Computed values

Cu2HgPbS4 in #121, pressurized to 2 GPa by r²SCAN → density of states within about 0.2 eV of the Fermi level 0.213 states/eV per atom
alpha-tungsten diphosphide, -3% uniaxial deformation along [100] by r²SCAN → longest distance from P to its first shell of neighbours 2.706 Å, mean transverse strain 0.650 %
LaAl2Si2 in #164, (0001) plane strained biaxially by +3% by r²SCAN → density of states within about 0.2 eV of the Fermi level 0.353 states/eV per atom, energy relative to the unstrained cell 14.06 meV/atom, mean in-plane stress, positive in tension 3.382 GPa
CaPd2Au4 in #139 by HSE06 (remark: doubtful: it includes the strain energy of another functional's geometry) → formation energy -0.4 eV per atom
MoV2S6 in R-3, +0.8% uniaxial strain along [11-20] by rVV10 (remark: without LO-TO splitting) → highest zone-center phonon 411 cm⁻¹
NaAlSbH in #186, keeping the NaAlAsH lattice by PBEsol → lowest optical phonon at the zone centre (negative if imaginary) 58.97 cm⁻¹
HfAu2 in #139 by r²SCAN → lattice constant a 3.554 Å, lattice constant c 8.714 Å, density 17.27 g/cm³, mean distance to the nearest neighbour 2.897 Å; vs expt.: a = 3.52 Å (MoSi2 type)
ScSi2NbO8 in #82 by HSE06 → calculated band gap 4.4 eV
BaRh2In in #166 by r2SCAN+D3(BJ) → formation energy -0.4 eV per atom
Bi2S2Se in #166, +1.6% uniaxial deformation along [1-100] by CAM-B3LYP → calculated smallest direct gap 4.153 eV
GaB2P3 in #44 by PET-MAD-S 1.6 (machine-learned potential) → formation energy -0.4 eV per atom
Ga2B4As3N3 in #156 by MACE-MPA-0 (machine-learned potential) → volume 12 Å³ per atom